Calculated properties

At the r2SCAN level, a (110)-oriented RhAsO<sub>4</sub> surface [I4<sub>1</sub>md] (top layer 2 O, then RhAs, from the bulk band edges) shows an electron affinity of 6.2 eV.
At the HSE06 level, a (102)-oriented chalcopyrite CuBSe<sub>2</sub> surface (top layer Se, then Cu<sub>2</sub>B<sub>2</sub>Se<sub>2</sub>, from the bulk band edges) shows an electron affinity of 3.1 eV.
According to HSE06, a (110)-oriented CdSb<sub>2</sub> surface [I4<sub>1</sub>22] (top layer half a plane of Cd, then 2 Sb, from the bulk band edges) has an electron affinity of 4.4 eV.
According to HSE06, the (010) surface of KNaGeO3 [Pna21] (ending in K over O, from the bulk band edges) has an electron affinity of -0.4 eV.
At the HSE06 level, a (100)-oriented SiAs<sub>4</sub>Se<sub>8</sub> surface [F-43m] (top layer As<sub>2</sub>Se<sub>4</sub>, then Si, from the bulk band edges) shows an electron affinity of 4.5 eV.
At the HSE06 level, a (001)-oriented Sc<sub>2</sub>Te<sub>5</sub>O<sub>13</sub> surface [P-1] (top layer Te (out of TeO), then O (out of TeO) and O, from the bulk band edges) shows an electron affinity of 1.8 eV.
According to r2SCAN, a (010)-oriented ScNbCo<sub>2</sub>Bi<sub>2</sub> surface [Pmn2<sub>1</sub>] (top layer ScBi, then Co, from the bulk band edges) has an electron affinity of 3.0 eV.
At the r2SCAN level, a (100)-oriented Ag<sub>5</sub>(PO<sub>4</sub>)Se surface [P4/nmm] (top layer 2 Ag, then O, from the bulk band edges) shows an electron affinity of 4.5 eV.
At the HSE06 level, the (010) surface of CuAl2Si2O7F2 [Pnma] (ending in F over Al, from the bulk band edges) shows an electron affinity of 6.2 eV.